Calculated properties

r²SCAN run on WMo2 (space group P-3m1) finished: cell volume per atom = 16 Å³/atom